Computed values

Crystal & Symmetry & System & Theory & QTAIM charge of a single O atom 4.4 Å away from the defect centre [e] & QTAIM charge of a single O atom 4.6 Å away from the defect centre [e] & QTAIM charge of a single O atom 5.7 Å away from the defect centre [e] \\
\hline
alpha-quartz SiO2 & P3221 & S on O's site next to interstitial O, charge -2 & r²SCAN & -1.60 & -1.61 & -1.60 \\